{"formula": "intermetallic CePt2In2", "sg": "P2_1/m, #11", "xc": "r2SCAN+rVV10", "formation energy [eV per atom]": -0.89}
{"formula": "AgIn3Sb2Te2", "sg": "P-4m2, #115", "xc": "r2SCAN+rVV10", "formation energy [eV per atom]": -0.26}
{"formula": "CuCdVO4 (copper cadmium vanadium oxide)", "sg": "Cmcm, #63", "xc": "r²SCAN", "formation energy [eV per atom]": -1.79}
{"formula": "Cu18Sc17MoO36", "sg": "P-3m1", "xc": "r2SCANh", "formation energy [eV per atom]": -2.57}
{"formula": "intermetallic Ta6Ni7", "sg": "R-3m, #166", "xc": "r²SCAN", "formation energy [eV per atom]": -0.26}
{"formula": "Zn8RhTi7N16 (zinc rhodium titanium nitride)", "sg": "P1, #1", "xc": "r²SCAN", "formation energy [eV per atom]": -0.84}
{"formula": "Chevrel-phase Mo6NaSe8", "xc": "r²SCAN", "formation energy [eV per atom]": -0.71}
{"formula": "LiY27B53 (lithium yttrium boride)", "sg": "P-6m2, #187", "xc": "r²SCAN", "formation energy [eV per atom]": -0.59}
{"formula": "Cu16Zn8Ge8OS31", "sg": "Cm", "xc": "r2SCANh", "formation energy [eV per atom]": -0.61}
{"formula": "Na2Pb3S4", "sg": "C2/m", "xc": "optB86b-vdW", "formation energy [eV per atom]": -0.74}
{"formula": "intermetallic TaW4", "sg": "R-3m, #166", "xc": "r²SCAN", "formation energy [eV per atom]": -0.08}
{"formula": "La2Ni2Si (lanthanum nickel silicide)", "sg": "Immm, #71", "xc": "r²SCAN", "formation energy [eV per atom]": -0.53}
{"formula": "Ca4MgO5 (calcium magnesium oxide)", "sg": "I4, #79", "xc": "r2SCAN+rVV10", "formation energy [eV per atom]": -3.16}
{"formula": "TbTiTaO6", "sg": "Pmn21", "xc": "HSE", "formation energy [eV per atom]": -3.32}
{"formula": "Zr4InC2 (zirconium indium carbide)", "sg": "Cmcm, #63", "xc": "r²SCAN", "formation energy [eV per atom]": -0.71}
{"formula": "BiSiTe3", "sg": "P-31m, #162", "xc": "r2SCAN+D4", "formation energy [eV per atom]": -0.23}